DFT results

DFT-HSE06 predicts that K10Zn4Ge4Se3S14 (I-4m2) has a formation energy of -1.0 eV/atom.